Computed values

H-terminated Si(111) (one H per surface Si) after addition of 0.9 HCl per nm², recoil ejection of SiCl from the surface, SiCl with 3 Si-Si bonds to the surface given 9.623 eV of translational energy straight out along the normal, its Si starting 2.24 Å under the highest atom, single run in a 1.15 nm² cell at 0 K by r2SCAN molecular dynamics → largest displacement in the slab (as the SiCl comes clear) 0.27 Å